Computed values

According to PBEsol, the (111) facet of Sc₆Sn₂O in Fm3̄m (5.1-Å-thick slab) has an electronic DOS in a window of about ±0.2 eV centered on the Fermi energy of 1.436 states/eV per atom.
According to PBEsol, the (110) facet of Pt₄Au in I4/m (13.3-Å-thick slab) has an electronic DOS in a window of about ±0.2 eV centered on the Fermi energy of 1.520 states/eV per atom.